Computed values

At the DFT-r2SCAN level, orthorhombic Ti6Pd5Al in No. 71 shows a cell volume per atom of 15.5 Å3/atom.
According to r2SCAN+rVV10, triclinic C13H17NO2S in No. 2 has a cell volume per atom of 9.0 Å3/atom.